## Al₄Ga₂InN₇ (R3m, #160), neutral gallium monovacancy (VGa) (site 1 of 2), 42-atom cell
PBEsol+SOC results
M_tot per cell: 2.998 Bohr magnetons
maximum atom-resolved spin moment: 0.488 Bohr magnetons
highest atom-resolved orbital moment m_L in absolute value: 0.000 Bohr magnetons

## Nb₃AgO₈ (Cm, #8), arsenic on the oxygen site (AsO) (site 7 of 8), 1 in 24
HLE16 results
M_tot per cell: 0.999 Bohr magnetons
maximum atom-resolved spin moment: 0.291 Bohr magnetons

## CrBa₅N₅ (C2/m, #12), cesium on the barium site (CsBa) (site 2 of 4), 1 in 20
PBEsol results
M_tot per cell: 1 Bohr magnetons
maximum atom-resolved spin moment: 0.033 Bohr magnetons

## AlGa₂BN₄ (P-42m, #111), neutral nitrogen self-interstitial (Nᵢ), 32-atom cell
vdW-DF-cx results
M_tot per cell: 1 Bohr magnetons
maximum atom-resolved spin moment: 0.455 Bohr magnetons

## Na2NiGaF7 (Imma), Pb substituting for Na (site 1 of 2), 1 in 8
r2SCAN+rVV10 results
remark: not the ground state
M_tot per cell: 7 Bohr magnetons
maximum atom-resolved spin moment: 1.589 Bohr magnetons

## Zn₂Mg₂STe₃ (Pm, #6), neutral zinc monovacancy (VZn) (site 2 of 2), 32-atom cell
r2SCAN+D3(BJ)-ATM results
remark: doubtful: the moment doesn't fit the electron count, so bands are partly filled on this k-mesh
M_tot per cell: 1.25 Bohr magnetons
maximum atom-resolved spin moment: 0.205 Bohr magnetons

## molybdenum(IV) telluride, aluminum on the molybdenum site (AlMo) in a sheet, 25% Al
optB86b-vdW results
M_tot per cell: 1.042 Bohr magnetons
maximum atom-resolved spin moment: 0.253 Bohr magnetons

## KCeS2 (R-3m), Ba substituting for Ce, 1 in 7
MS1 results
M_tot per cell: 5 Bohr magnetons
maximum atom-resolved spin moment: 0.798 Bohr magnetons